{"formula": "PdPtCuAl", "sg": "Fmmm", "xc": "HSE", "E_f [eV atom⁻¹]": -0.81}
{"formula": "ScTi₂Ga₄", "sg": "I4/mmm", "xc": "BEEF-vdW", "remark": "doubtful: it includes the strain energy of another functional's geometry", "E_f [eV atom⁻¹]": -0.48}
{"formula": "Zr2Ir", "sg": "I4/mcm", "xc": "PET-OMat-S (machine-learned potential)", "E_f [eV atom⁻¹]": -0.70}
{"formula": "Co₄PtNi₂", "sg": "R3m", "xc": "LDA", "remark": "doubtful: it includes the strain energy of another functional's geometry", "E_f [eV atom⁻¹]": 0.10}
{"formula": "Pt3Ir2Co", "sg": "Cmmm", "xc": "MACE-MPA-0 (machine-learned potential)", "E_f [eV atom⁻¹]": 0.05}
{"formula": "TaRhAl₂", "sg": "P4/mmm", "xc": "PET-MAD-S 1.6 (machine-learned potential)", "E_f [eV atom⁻¹]": -0.69}
{"formula": "GaAlSe₃", "sg": "Cmc2₁", "case": "freestanding sheet, 1-layer", "xc": "PET-OMat-S (machine-learned potential)", "remark": "doubtful: it includes the strain energy of another functional's geometry", "E_f [eV atom⁻¹]": -0.69}
{"formula": "Pt₂AgS₃", "sg": "P-3m1", "xc": "r²SCAN", "E_f [eV atom⁻¹]": -0.44}
{"formula": "Co₃Ga₂", "sg": "P4/mmm", "xc": "HSE", "remark": "doubtful: it includes the strain energy of another functional's geometry", "E_f [eV atom⁻¹]": -0.14}
{"formula": "Ca₂Pb", "sg": "Pnma", "xc": "HSE", "remark": "doubtful: it includes the strain energy of another functional's geometry", "E_f [eV atom⁻¹]": -0.63, "expt.": "formation enthalpy = -215.6 kJ/mol"}
{"formula": "CsK2Li3Se3O12", "sg": "Imm2", "xc": "HSE", "E_f [eV atom⁻¹]": -1.44}
{"formula": "SrMnNiGe₂", "sg": "I-4m2", "xc": "HSE", "remark": "doubtful: it includes the strain energy of another functional's geometry", "E_f [eV atom⁻¹]": -0.37}
{"formula": "Nb2RhCo", "sg": "P4/mmm", "xc": "LDA", "remark": "doubtful: it includes the strain energy of another functional's geometry", "E_f [eV atom⁻¹]": -0.26}
{"formula": "Ge5Si", "sg": "P21", "xc": "HSE", "E_f [eV atom⁻¹]": 0.19}
{"formula": "TaMoS4", "sg": "Pc", "xc": "r2SCAN+D3(BJ)", "E_f [eV atom⁻¹]": -1.17}
{"formula": "Mg₄Mn₃CdS₄Te₄", "sg": "Cm", "xc": "HSE", "E_f [eV atom⁻¹]": -1.06}